Calculations on elemental ruthenium (space group Fm-3m) (shear plane (111), shear direction [11-2], isotropic tension held at 2 GPa, remaining stresses relaxed, with the hydrostatically expanded crystal as the stress and strain reference) with DFT (r2SCAN) yield a volume change (at 1.4% shear strain) of 0.0 %, a volume change (at 3.5% shear strain) of 0.0 % and a volume change (at 7% shear strain) of 0.2 %.

With DFT (r2SCAN), we obtain for zirconium(III) nitride (space group Fm-3m) (stretched along [111] with all other stress components relaxed to a constant 2 GPa hydrostatic tension, stress and strain in excess of their hydrostatic values) (remark: past the first instability in r2SCAN) a volume change (at 35% tensile strain) of 24.6 %, a volume change (at 37.5% tensile strain) of 27.1 %, a volume change (at 40% tensile strain) of 29.7 %, a volume change (at 42.5% tensile strain) of 31.8 %, a volume change (at 45% tensile strain) of 34.1 % and a volume change (at 47.5% tensile strain) of 36.0 %.

With DFT (r2SCAN), we obtain for carborundum (space group F-43m) (uniaxial deformation normal to the (111) planes, Poisson effect suppressed) a volume change (at 16.5% tensile strain) of 16.5 % and a volume change (at 18% tensile strain) of 18.0 %.

Calculations on zinc monoxide (space group P63mc) (wurtzite phase, under uniaxial compressive stress in the [2-1-10] direction) with DFT (r2SCAN) yield a volume change (at 0.8% compressive strain) of -0.2 %, a volume change (at 2% compressive strain) of -0.6 %, a volume change (at 4% compressive strain) of -1.3 %, a volume change (at 6% compressive strain) of -2.1 %, a volume change (at 8% compressive strain) of -3.0 % and a volume change (at 10% compressive strain) of -4.0 %.

Calculations on ordered Al-for-Ge substitution (1 per 16 Ge sites) in germanium (space group Fd-3m) (charge-neutral Ge15Al cell with F-43m symmetry, under [111] uniaxial tensile stress, remaining stresses zero) with DFT (r2SCAN) yield a volume change (at 15% tensile strain) of 10.9 %, a volume change (at 17.5% tensile strain) of 13.2 %, a volume change (at 18.6% tensile strain) of 13.9 %, a volume change (at 20% tensile strain) of 15.3 % and a volume change (at 22.5% tensile strain) of 16.8 %.

Calculations on zinc monoselenide (space group F-43m) (pure shear stress on the (111) plane in the [11-2] direction) with DFT (r2SCAN) yield a volume change (at 42% shear strain) of -5.1 %, a volume change (at 45.5% shear strain) of -5.9 %, a volume change (at 49% shear strain) of -6.6 %, a volume change (at 52.5% shear strain) of -7.5 %, a volume change (at 56% shear strain) of -8.4 % and a volume change (at 59.5% shear strain) of -9.4 %.

Calculations on nickel disilicide (space group Fm-3m) (fluorite structure, uniaxial tension along [111], all other stress components relaxed) with DFT (r2SCAN) yield a volume change (at 15% tensile strain) of 7.0 %, a volume change (at 17.5% tensile strain) of 8.3 %, a volume change (at 20% tensile strain) of 9.6 %, a volume change (at 22.5% tensile strain) of 10.9 % and a volume change (at 25% tensile strain) of 12.2 %.

Calculations on ordered Bi-for-As substitution (1 per 8 As sites) in gallium monoarsenide (space group F-43m) (charge-neutral Ga8As7Bi cell with F-43m symmetry, under [111] uniaxial tensile stress, remaining stresses zero) with DFT (r2SCAN) yield a volume change (at 1% tensile strain) of 0.7 %, a volume change (at 2.5% tensile strain) of 1.7 %, a volume change (at 5% tensile strain) of 3.5 %, a volume change (at 7.5% tensile strain) of 5.3 %, a volume change (at 10% tensile strain) of 7.4 % and a volume change (at 12.5% tensile strain) of 9.5 %.